We ran DD-PBE0 on ordered CdS0.2Te0.8 (space group #82) (shear strain of +2.25% between the [001] and [110] directions) and found that its calculated bandgap is 1.21 eV.